Crystal & Case & Functional & Remark & Energy of mixing from Sb2Se3 and Bi2Se3 as such sheets [meV/atom] \\
\hline
BiSb5Se9 & sheet & PBE+D3(BJ) & doubtful: it includes the strain energy of another functional's geometry & -0.068 \\